Simulation summary

With GW (G₀W₀@r2SCAN), we obtain for LaBa₂SbO₆ (space group R3̄, No. 148) a theoretical smallest direct band-gap energy Eg,dir of 6.52 eV, a quasiparticle renormalization factor Z at the VBM of 0.77, a QP weight at the CBM of 0.83, a theoretical Eg (with SOC) of 6.41 eV and a theoretical minimum direct band gap with spin-orbit coupling of 6.53 eV.
With HSE06, we obtain for Mn₂CoO₆ (space group P3̄1m, No. 162) a theoretical smallest direct band-gap energy Eg,dir of 2.85 eV.
Calculations on C₅H₇N₅O₆ (space group P1̄, No. 2) with r2SCAN+rVV10 yield a theoretical smallest direct band-gap energy Eg,dir of 3.37 eV.
Calculations on BaPb2Se3 (space group Immm) with r2SCAN+rVV10 yield a theoretical smallest direct band-gap energy Eg,dir of 1.81 eV and a theoretical Eg (with SOC) of 1.02 eV.